When the reaction Ru(EtCp)(dmpd)* → Ru(CH3C(CH)CHC(CH2)CH3)(EtCp)* + H* on Ru(0001) precovered with 7.5 O per nm² (1.59 nm² cell, dmpd: 2,4-dimethylpentadienyl) is calculated with optB88-vdW//rev-vdW-DF2 (remark: the same calculation in rev-vdW-DF2 missed its lab check on clean surfaces' barriers), the E_a from the adsorbed reactant is 0.90 eV and the change in apparent activation energy relative to the clean surface, both measured from the gas phase is 0.13 eV.
We ran r²SCAN+rVV10//rev-vdW-DF2 on the dissociation of adsorbed N2H4 into adsorbed NH2NH and H on O-precovered Mo(110) (8.0 O atoms per nm²) (1.12 nm² cell) (remark: the same calculation in rev-vdW-DF2 missed its lab check on clean surfaces' barriers; the barrier may be too high, as the path starts above the reactants' lowest state) and found that its E_a from the adsorbed reactant is 1.04 eV, its reverse barrier height, E_b,rev, from products at infinite separation on the surface is 1.88 eV and its change in apparent activation energy relative to the clean surface, both measured from the gas phase is 0.46 eV.